{"formula": "Ti₂CrTe₄", "sg": "C2/m", "case": "spin spiral, turn angle 120°", "xc": "DFT-PBEsol", "mean distance to the nearest neighbour [Å]": 2.698}
{"formula": "alpha-vanadia", "case": "[010]–[001] shear strain: +1.5%", "xc": "DFT (r2SCAN)", "mean distance to the nearest neighbour [Å]": 1.697, "shortest distance from V to its first shell of neighbours [Å]": 1.590, "longest distance from V to its first shell of neighbours [Å]": 2.034}